| compound | system | functional | remark | result |
|---|---|---|---|---|
| HfO2/SiO2 on Si(110) | O vacancy (charge +2; 0.6 Å into the amorphous SiO2 from the SiO2/HfO2 interface nearest the channel's upper face; nearest its centre are O at 1.7 Å, Hf at 2.3 Å and O at 2.5 Å) in a stack | PBEsol on HSE06 geometries | atoms' shifts narrowly missed their lab check; one small model of the interface; includes a wider rearrangement of the stack | defect-induced initial-state ΔE_B(O 1s) for one atom at a distance of 1.7 Å from the defect center 0.92 eV; defect-induced initial-state ΔE_B(Hf 4f) for one atom at a distance of 2.3 Å from the defect center 0.58 eV; defect-induced initial-state ΔE_B(O 1s) for one atom at a distance of 2.5 Å from the defect center 0.80 eV; defect-induced initial-state ΔE_B(Hf 4f) for one atom at a distance of 2.5 Å from the defect center 0.09 eV; defect-induced initial-state ΔE_B(O 1s) for one atom at a distance of 2.6 Å from the defect center 0.60 eV; defect-induced initial-state ΔE_B(O 1s) for one atom at a distance of 2.7 Å from the defect center 0.67 eV |
| amorphous InGaZn4O7 with an amorphous Al2O3 overlayer | Mg on Zn's site with added H (charge +1; 2.2 Å into the amorphous InGaZn4O7 from the interface; nearest its centre are O at 1.7 Å, Zn at 2.2 Å and Mg at 2.2 Å) in a stack | PBEsol on HSE06 geometries | atoms' shifts narrowly missed their lab check; one small model of the interface | defect-induced initial-state ΔE_B(O 1s) for one atom at a distance of 1.7 Å from the defect center -0.12 eV; defect-induced initial-state ΔE_B(Zn 2p) for one atom at a distance of 2.2 Å from the defect center 0.29 eV; defect-induced O 1s BE shift without final-state effects (one atom 2.5 Å from the defect center, lower signed value of the 2 site types there) 0.21 eV; defect-induced chemical shift of the oxygen 1s binding energy (initial state, one atom, higher-valued of 2 environments at 2.5 Å from the defect centre) 1.16 eV; defect-induced initial-state O 1s binding-energy shift averaged over 2 atoms 2.6 Å from the defect center (lower-valued of 2 site types at that distance) -0.09 eV; defect-induced chemical shift of the oxygen 1s binding energy (initial state, one atom, higher-valued of 2 environments at 2.6 Å from the defect centre) 0.27 eV |
| amorphous HfO2 on amorphous SiO2 | interstitial H (charge -1; 0.4 Å into the amorphous SiO2 from the interface; nearest its centre are H at 0.0 Å, Si at 1.4 Å and O at 2.4 Å) in a stack | PBEsol on HSE06 geometries | atoms' shifts narrowly missed their lab check; one small model of the interface; includes a wider rearrangement of the stack | defect-induced chemical shift of the oxygen 1s binding energy (initial state, one atom, higher-valued of 2 environments at 2.7 Å from the defect centre) -0.10 eV; defect-induced initial-state ΔE_B(O 1s) for one atom at a distance of 2.8 Å from the defect center -0.14 eV; defect-induced initial-state ΔE_B(O 1s) for one atom at a distance of 2.9 Å from the defect center -0.17 eV; defect-induced initial-state ΔE_B(Hf 4f) for one atom at a distance of 3.0 Å from the defect center -0.44 eV; defect-induced initial-state ΔE_B(O 1s) for one atom at a distance of 3.1 Å from the defect center -0.09 eV; defect-induced initial-state ΔE_B(Si 2p) for one atom at a distance of 3.1 Å from the defect center -0.15 eV |